Computed values

Na7Ge3Se7 (P-1) by the Bethe-Salpeter equation (on r²SCAN's bands) -> E_b^BSE (lowest singlet exciton) 0.260 eV, splitting between the lowest singlet and the lowest bright exciton 0.000 meV, energy spacing from the lowest singlet exciton (S_1) to the first nondark one 0.000 meV
K3SbS3 (P213) by the Bethe-Salpeter equation (on r²SCAN's bands) -> E_b^BSE (lowest singlet exciton) 1.143 eV, singlet–triplet energy gap ΔE_ST 381.8 meV, oscillator strength of the first bright exciton along its strongest polarization direction 0.6 per nm³, total oscillator strength f_tot of the first bright exciton 0.56 per nm³, energy spacing from the lowest singlet exciton (S_1) to the first nondark one 56 meV, splitting between the lowest singlet and the lowest bright exciton 56 meV
ThOI₂ (P6₃/mmc, no. 194) by the Bethe-Salpeter equation (on r²SCAN's bands) -> E_b^BSE (lowest singlet exciton) 0.206 eV, singlet–triplet energy gap ΔE_ST 9.6 meV, oscillator strength of the first bright exciton along its strongest polarization direction 0.2 per nm³, total oscillator strength f_tot of the first bright exciton 0.16 per nm³, energy spacing from the lowest singlet exciton (S_1) to the first nondark one 0.000 meV, splitting between the lowest singlet and the lowest bright exciton 0.000 meV
Ca2ZnSb2O8 (C2/m), gap: G0W0 by the Bethe-Salpeter equation (on r²SCAN's bands) -> E_b^BSE (lowest singlet exciton) 0.569 eV, splitting between the lowest singlet and the lowest bright exciton 343 meV, energy spacing from the lowest singlet exciton (S_1) to the first nondark one 343 meV, total oscillator strength f_tot of the first bright exciton 0.20 per nm³, oscillator strength of the first bright exciton along its strongest polarization direction 0.6 per nm³, singlet–triplet energy gap ΔE_ST 83.2 meV
B₄O₃N₂ (P2₁/m, no. 11) by the Bethe-Salpeter equation (on r²SCAN's bands) -> E_b^BSE (lowest singlet exciton) 1.228 eV, splitting between the lowest singlet and the lowest bright exciton 89 meV, energy spacing from the lowest singlet exciton (S_1) to the first nondark one 89 meV, total oscillator strength f_tot of the first bright exciton 6.63 per nm³, oscillator strength of the first bright exciton along its strongest polarization direction 19.9 per nm³, singlet–triplet energy gap ΔE_ST 192.1 meV
GeNbCl₆F₂ (C2/m, no. 12) by the Bethe-Salpeter equation (on r²SCAN's bands) -> E_b^BSE (lowest singlet exciton) 2.226 eV, splitting between the lowest singlet and the lowest bright exciton 1583 meV, energy spacing from the lowest singlet exciton (S_1) to the first nondark one 1583 meV, singlet–triplet energy gap ΔE_ST 476.4 meV
Cs₃Fe₂AuAl₂H₁₂ (P1̄, no. 2) by the Bethe-Salpeter equation (on r²SCAN's bands) -> E_b^BSE (lowest singlet exciton) 1.460 eV, splitting between the lowest singlet and the lowest bright exciton 1164 meV, energy spacing from the lowest singlet exciton (S_1) to the first nondark one 1164 meV, total oscillator strength f_tot of the first bright exciton 0.17 per nm³, oscillator strength of the first bright exciton along its strongest polarization direction 0.5 per nm³, singlet–triplet energy gap ΔE_ST 465.8 meV
LuScAl₂O₆ (Pmn2₁, no. 31), gap: HSE06 by the Bethe-Salpeter equation (on r²SCAN's bands) -> E_b^BSE (lowest singlet exciton) 1.124 eV, splitting between the lowest singlet and the lowest bright exciton 3 meV, energy spacing from the lowest singlet exciton (S_1) to the first nondark one 3 meV, total oscillator strength f_tot of the first bright exciton 0.23 per nm³, oscillator strength of the first bright exciton along its strongest polarization direction 0.7 per nm³, singlet–triplet energy gap ΔE_ST 154.8 meV
(C2H6)(CH4)(HCl)2(PBrF2) (P-1) by the Bethe-Salpeter equation (on r²SCAN's bands) -> E_b^BSE (lowest singlet exciton) 2.950 eV, singlet–triplet energy gap ΔE_ST 1593.9 meV, energy spacing from the lowest singlet exciton (S_1) to the first nondark one 0.000 meV
Ca₂OBr₂ (P2₁/c, no. 14), gap: G0W0 by the Bethe-Salpeter equation (on r²SCAN's bands) -> E_b^BSE (lowest singlet exciton) 0.791 eV, energy spacing from the lowest singlet exciton (S_1) to the first nondark one 10 meV
SmWO₃N (P1̄, no. 2) by the Bethe-Salpeter equation (on r²SCAN's bands) -> E_b^BSE (lowest singlet exciton) 0.791 eV, splitting between the lowest singlet and the lowest bright exciton 414 meV, energy spacing from the lowest singlet exciton (S_1) to the first nondark one 129 meV, total oscillator strength f_tot of the first bright exciton 0.28 per nm³, oscillator strength of the first bright exciton along its strongest polarization direction 0.8 per nm³, singlet–triplet energy gap ΔE_ST 253.0 meV
B₃ON₂F (Cm, no. 8) by the Bethe-Salpeter equation (on r²SCAN's bands) -> E_b^BSE (lowest singlet exciton) 1.562 eV, splitting between the lowest singlet and the lowest bright exciton 0.000 meV, energy spacing from the lowest singlet exciton (S_1) to the first nondark one 0.000 meV, total oscillator strength f_tot of the first bright exciton 9.16 per nm³, oscillator strength of the first bright exciton along its strongest polarization direction 27.5 per nm³, singlet–triplet energy gap ΔE_ST 139.2 meV